When the etch step (*O)2(*S)SiF + H2O(g) → (*O)2SiF(OH) + *SH (H2O breaking the Si-S back bond; S in place of one of the site's O neighbours) on (101) surface of α-cristobalite SiO2 with a single-silanol density of 4.9 nm⁻² (1.63 nm² surface cell) is calculated with transition-state theory on HSE06-D3(BJ)//r2SCAN+rVV10 with a CCSD(T) cluster correction (remark: r2SCAN+rVV10 missed its lab check on barriers), the log10 of the rate of crossing the barrier in s⁻¹ (from the gas at 1 Torr, per free site, 25 °C) is -19.7, the log10 of the rate of crossing the barrier in s⁻¹ (from the gas at 1 Torr, per free site, 250 °C) is -10.5, the log10 of the rate of crossing the barrier in s⁻¹ (from the gas at 1 Torr, per free site, 600 °C) is -5.4, the log10 of the rate constant of crossing the barrier in s⁻¹ (from the adsorbed state, 25 °C) is -17.8, the log10 of the rate constant of crossing the barrier in s⁻¹ (from the adsorbed state, 250 °C) is -4.9 and the log10 of the rate constant of crossing the barrier in s⁻¹ (from the adsorbed state, 600 °C) is 1.9.
We ran transition-state theory on HSE06-D3(BJ)//r2SCAN+rVV10 with a ωB97M-V cluster correction on the etch step (*Si)3SiF + HCl(g) → (*Si)2SiClF + *SiH (HCl breaking the Si-Si back bond) on F-terminated Si(111) (one F per surface Si atom) (1.15 nm² surface cell) (remark: r2SCAN+rVV10 missed its lab check on barriers) and found that its log10 of the rate of crossing the barrier in s⁻¹ (from the gas at 1 Torr, per free site, 25 °C) is -30.1, its log10 of the rate of crossing the barrier in s⁻¹ (from the gas at 1 Torr, per free site, 250 °C) is -15.9, its log10 of the rate of crossing the barrier in s⁻¹ (from the gas at 1 Torr, per free site, 600 °C) is -8.1 and its log10 of the rate constant of crossing the barrier in s⁻¹ (from the adsorbed state, 25 °C) is -23.0.